DFT results

Task: estimate the CCSD(T)//ωB97X-D3(BJ) result for the dissociative attachment of a free electron to CoH(CO)2 (gas phase, products Co(CO)2⁻ and H) (remark: not checked against measurements; a ground state's spin is unsure).
Answer: minimum energy thermochemically required for the reaction at 0 K 1.36 eV

Task: estimate the B2GP-PLYP-D3(BJ)//ωB97X-D3(BJ) result for the gas-phase dissociative electron attachment e⁻ + MoCpCl2 → MoCl2⁻ + Cp (remark: not checked against measurements).
Answer: minimum energy thermochemically required for the reaction at 0 K 1.60 eV

Task: estimate the r²SCAN-D4//ωB97X-D3(BJ) result for the gas-phase ion-pair formation e⁻ + La(SMe)3 → La(SMe)2⁺ + SMe⁻ + e⁻ (remark: not checked against measurements).
Answer: minimum energy thermochemically required for the reaction at 0 K 7.26 eV

Task: estimate the PBE0-D3(BJ)//ωB97X-D3(BJ) result for the gas-phase dissociative ionization e⁻ + SiMe2(OH)2 → SiMe2(OH) + OH⁺ + 2 e⁻ (remark: not checked against measurements).
Answer: minimum energy thermochemically required for the reaction at 0 K 18.45 eV